DFT results

1. bare Pt(111) surface, reaction AcOH → OAc* + H* (by O-H scission; AcOH = acetic acid), supercell area of 1.07 nm²: optB88-vdW//r2SCAN+rVV10 (remark: r2SCAN+rVV10 missed its lab check on barriers; its electronic state is in doubt) energy barrier with respect to the adsorbed state 0.59 eV, ETS − E(separated reactants) -0.10 eV
2. gas-phase reaction POCl3 → PCl3 + O: a collision-limit estimate on CCSD(T)//PBE0-D3(BJ) (remark: not checked against measurements) log10 of an upper bound on the high-pressure rate constant in s⁻¹ at 200 °C -38.2, log10 of an upper bound on the high-pressure rate constant in s⁻¹ at 300 °C -28.5, log10 of an upper bound on the high-pressure rate constant in s⁻¹ at 400 °C -21.6
3. gas-phase dissociative ionization e⁻ + Ir(EtCp)(CO)2 → Ir(CO)2⁺ + EtCp + 2 e⁻: PBE0-D3(BJ)//ωB97X-D3(BJ) (remark: not checked against measurements; a ground state's spin is unsure) 0 K thermochemical limit for the reaction 12.60 eV
4. W [Im-3m], vacancy-assisted ruthenium migration, occupying the W lattice site, associated with a missing W atom: PBEsol on r2SCAN geometries (remark: the same calculation in r2SCAN missed its lab check on differences between solutes) diffusion activation energy at the equilibrium vacancy concentration 4.58 eV, activation energy of diffusion at a fixed vacancy concentration 1.17 eV
5. MoSi2 [I4/mmm], substrate-free layer, 1.81 nm thick, parallel to the (110) plane, thickness: 8 atomic layers, adsorbate: N (ordered, top side only), coverage: 5.6 atoms/nm²: PBEsol on rescaled r2SCAN geometries (remark: this method missed its lab check on elements' work functions) electron work function W, mean of the top and bottom sides 4.60 eV
6. Si(001)-2×1 with all other surface sites capped by H, band of the Si-H stretch of SiH bonded to Ge and two Si (one mode per cell) at the reacting site after the step SiH4(g) → SiH3* + H* (at the two atoms of one dimer (bare Si and bare Ge)), simulation cell of 2.4 nm²: PBEsol (remark: not checked against measurements; the product may have lower forms; rough, from few k-points) integrated IR absorption intensity per cell, summed over both in-plane polarisations 16 km/mol
7. isolated Mn⁰–Ta⁰ atom pair, lowest-energy state found, with respect to the isolated atoms: scalar-relativistic r2SCAN (remark: not checked against measurements; lacks spin-orbit coupling, which matters here) interaction energy at a separation of 1 Å 118.3 eV, interaction energy at a separation of 1.1 Å 67.64 eV, interaction energy at a separation of 1.2 Å 37.58 eV, interaction energy at a separation of 1.3 Å 19.69 eV, interaction energy at a separation of 1.4 Å 9.269 eV, interaction energy at a separation of 1.5 Å 3.453 eV
8. amorphous In-Ga-Zn oxide (In:Ga:Zn = 5:1:3), O atom (bonded to 2 In and 2 Zn; 3.75 Å from the defect) at an O vacancy (charge 0; the missing O was bonded to 2 In, 1 Ga and 1 Zn; nearest metals In at 1.6 Å, In at 2.0 Å, Zn at 2.5 Å, Ga at 2.8 Å and Zn at 3.6 Å): r2SCAN (remark: such values missed their lab check; a learned potential made the glass) electric quadrupole coupling constant C_Q of the O-17 nucleus -2.23 MHz, EFG asymmetry parameter η 0.85
9. Pbcn Hf0.5Zr0.5O2 (001) slab in vacuum (6 cation layers), indexing cell: 5.0 × 5.7 × 5.2 Å, cation order: alternating Hf/Zr planes, adsorbates: none: HSE06 on r2SCAN+rVV10 geometries (remark: this method missed its lab check; the k-mesh can miss a band edge) ionisation potential from the bulk valence band maximum averaged over the two faces 8.25 eV
10. bare Ru(0001), Cl atom (in Cl3OW; bonded to W, and to Ru of the surface) of reacted WOCl4 (split into Cl3OW (on Ru) and Cl (on Ru)), coverage 0.99 per nm²: r2SCAN ΔSCF on r2SCAN+rVV10 geometries (remark: its lab check passed, but had no case like this; other products may be lower) Cl 2p3/2 binding energy (referenced to the Fermi level, calibrated to one measured line) 199.09 eV
11. amorphous Al2O3 with 7.2 OH per nm², chlorotrimethylsilane adsorbed, 1.11 nm² cell, gas at 10 Pa: transition-state theory on HSE06-D3(BJ)//r2SCAN+rVV10 (remark: not checked against measurements; one patch of a glass that a learned potential made; the slab has a lower form) log10 θeq of the intact molecule at 250 °C, neglecting reactions -5.0
12. amorphous GaZnO_x (Ga/Zn = 5/1), H atom (neighbours Ga at 1.59 Å (which has 3 O), Ga at 1.98 Å (3 O); nearest O at 2.44 and 2.67 Å) at an O vacancy holding one H (charge 0; as H on metal; the missing O was bonded to 3 Ga and 1 Zn; nearest metals Ga at 1.6 Å, Ga at 1.9 Å, Ga at 2.3 Å, Zn at 2.7 Å and Ga at 3.4 Å): HSE06 on r2SCAN geometries (remark: not checked against measurements; a learned potential made the glass; this form is never the stable one in HSE06) ¹H isotropic hyperfine parameter a 68.6 MHz, smallest-magnitude principal value of the ¹H hyperfine tensor 58.9 MHz, ¹H hyperfine interaction along the principal axis of second-strongest coupling 60.4 MHz, largest-magnitude principal value of the ¹H hyperfine tensor 86.4 MHz